Simulation summary

| Formula | Symmetry | System | Method | Remark | Phonon frequency at 50% cumulative lattice thermal conductivity [THz] | Phonon mean-free-path threshold below which 50% of heat conduction occurs [nm] |
|---|---|---|---|---|---|---|
| 3C-SiC | F-43m | interstitial Fe, neutral, 2 unpaired electrons, 1e20 defects/cm³, 300 K, relaxation-time approximation | HSE06 (partly with r²SCAN force constants) + T-matrix and Boltzmann transport | the same calculation in r2SCAN missed its lab check; leaves out scattering by the defect's spin or reorientation; may not be converged in the phonon mesh; from a small supercell, whose images affect the defect strongly | 1.9 | 2900 |